Calculated properties

A sheet of Ti3Te2SSe3 was studied in LDA, where its average nearest-neighbor distance ⟨d_NN⟩ equals 2.498 Å, its height difference Δz between the highest and lowest atoms equals 3.323 Å, its a equals 6.013 Å, its average nearest-neighbor distance around S (CN = 3) equals 2.383 Å and its average nearest-neighbor distance around Te (CN = 3) equals 2.748 Å. Within GGA-PBEsol, the (110) surface plane of Ni2Au3Al3 (space group P4mm, #99) (4.6 Å film) is found to have an average nearest-neighbor distance ⟨d_NN⟩ of 2.517 Å, a slab thickness between the outermost nuclei of 2.685 Å and a minimum distance between any two atoms of 2.364 Å. Within GGA-PBEsol, the (001) surface plane of BaAg2TiSe4 (space group I222, #23) (12.6 Å film) is found to have an average nearest-neighbor distance ⟨d_NN⟩ of 2.550 Å, a slab thickness between the outermost nuclei of 11.26 Å and a minimum distance between any two atoms of 2.395 Å. The (11-20) surface plane of CoRhAl4 (space group R-3m, #166) (4.1 Å film) was studied in GGA-PBE, where its average nearest-neighbor distance ⟨d_NN⟩ equals 2.366 Å, its slab thickness between the outermost nuclei equals 2.182 Å and its minimum distance between any two atoms equals 2.337 Å. The (110) surface plane of tetragonal AGS (10.2 Å film) was studied in GGA-PBE, where its average nearest-neighbor distance ⟨d_NN⟩ equals 2.329 Å, its slab thickness between the outermost nuclei equals 9.218 Å and its minimum distance between any two atoms equals 2.185 Å. Within GGA-PBEsol, the (11-20) surface of Ca4Sb2Se (space group P-6m2) (7.4 Å film) is found to have an average nearest-neighbor distance ⟨d_NN⟩ of 2.887 Å, a slab thickness between the outermost nuclei of 5.192 Å and a minimum distance between any two atoms of 2.701 Å. Within GGA-PBE, a (001) slab of Ta2WSi6 (about 13 Å thick ({0001} on the underlying hexagonal axes), with V for the outermost Ta) is found to have an average nearest-neighbor distance ⟨d_NN⟩ of 2.521 Å, a height difference Δz between the highest and lowest atoms of 11.00 Å and a distance from a substituent to the closest unsubstituted atom of the slab of 2.418 Å. The (010) surface plane of LaCN2Cl (space group P21/m, #11) (4.0 Å film) was studied in GGA-PBEsol, where its average nearest-neighbor distance ⟨d_NN⟩ equals 1.779 Å, its slab thickness between the outermost nuclei equals 3.847 Å and its minimum distance between any two atoms equals 1.213 Å. Within r2SCAN+D3(BJ), a sheet of GaNbS2Se2 (space group Pm) (1 layer) is found to have an average nearest-neighbor distance ⟨d_NN⟩ of 2.390 Å, a height difference Δz between the highest and lowest atoms of 3.134 Å, an a of 3.543 Å and a b of 6.494 Å. The (10-10) surface plane of wurtzite indium(III) phosphide (space group P63mc, #186) (10.9 Å film) was studied in GGA-PBE, where its average nearest-neighbor distance ⟨d_NN⟩ equals 2.533 Å, its slab thickness between the outermost nuclei equals 9.037 Å and its minimum distance between any two atoms equals 2.470 Å. Within rev-vdW-DF2, a 2D sheet of orthorhombic germanium(II) sulfide (space group Pnma, #62) (4 layers) is found to have an average nearest-neighbor distance ⟨d_NN⟩ of 2.443 Å, a height difference Δz between the highest and lowest atoms of 18.39 Å and an average spacing between neighboring layers of 5.258 Å. The (010) surface plane of TiNiAl4 (space group Amm2, #38) (3.9 Å film) was studied in GGA-PBEsol, where its average nearest-neighbor distance ⟨d_NN⟩ equals 2.484 Å, its slab thickness between the outermost nuclei equals 2.973 Å and its minimum distance between any two atoms equals 2.397 Å.